Calculated properties

Calculations on a (0001)-oriented surface of CaTa$_2$SbO$_3$N$_3$ (space group No. 146) with r²SCAN yield a γ$_{surf}$ of 1.13 J/m2.
Calculations on the (11-20) surface of CaNd3Sc4Te8 (space group R3m) with r²SCAN yield a γ$_{surf}$ of 0.63 J/m2.